We ran r2SCAN+rVV10 on a surface Si atom (bonded to 3 Si, and to O of the adsorbate; 0.3 Å below the adsorbate-free surface's top heavy atom) beside reacted MoOCl4 (split into Cl2MoO (on Si) and 2 × Cl (on Si)) on clean Si(100)-p(2×2) surface with asymmetric dimers (0.85 nm⁻² coverage) (remark: other products may be lower) and found that its shortest Si–Si bond length is 2.35 angstrom, its d_max(Si–Si) is 2.58 angstrom and its length of the Si-O bond to the adsorbed species is 1.71 angstrom.